rev-vdW-DF2 gives HCHO on unpassivated, bare Ir(111) (coverage 0.98 per nm², intact) (remark: at best metastable, as a reacted form is lower in r2SCAN+rVV10) a minimum C-Ir distance between adsorbate C and surface Ir of 2.10 Å.